1. triclinic GeS₃Tl₂ (P1̄): AMSET without the carriers' screening of phonons (r2SCAN's bands fitted to HSE06's, with spin-orbit coupling) relative contribution of polar optical phonons to hole scattering in the pure crystal at 600 K 97 %, ratio of the maximum p-type power factor along the best axis to the worst-axis power factor at the same carrier concentration (AMSET, 600 K) 7.2, (S²σ)_max for hole doping along the highest-PF axis (AMSET, T = 600 K) 9.4 μW/(cm K²), σ (p = 10¹⁹ cm⁻³, 600 K, AMSET) 4 S/cm, hole mobility at p = 10¹⁹ cm⁻³ and 600 K (AMSET) 3 cm²/Vs
2. Sr2Cu(BO3)2 (P21/c): r2SCAN+U bulk modulus B 86 GPa
3. hexagonal HfZn₃ (P6₃/mmc), (101̄0) slab: r2SCAN+rVV10 work function Φ 4.44 eV
4. hexagonal As₂Ba₂Mn₂O (P6₃/mmc), gap: own, wavelength: 365, period: 100, width: 30, height: 150: r2SCAN+rVV10, with independent particles index of refraction of the film at 365 nm 2.63, film k at 365 nm 1.67